DFT results

| formula | symmetry | method | states at the Fermi level [per eV per atom] |
|---|---|---|---|
| Ag5In2Sn2 | P-1, triclinic | r2SCAN meta-GGA | 0.29 |
| Y2HfSi2 | P4/mbm, tetragonal | r2SCAN meta-GGA | 0.75 |
| Ir5In6 | Immm | r2SCAN meta-GGA | 0.33 |
| Ba3Ca2Au4 | C2/m | r2SCAN meta-GGA | 0.81 |
| DyIr2Si2 | I4/mmm, tetragonal | r2SCAN meta-GGA | 0.36 |
| Lu3Ge4 | Cmcm, orthorhombic | r2SCAN meta-GGA | 0.25 |
| Y2Ag3In | Fmmm, orthorhombic | r2SCAN meta-GGA | 0.61 |
| Ti2Ta2VB6 | Cmmm | r2SCAN meta-GGA | 0.19 |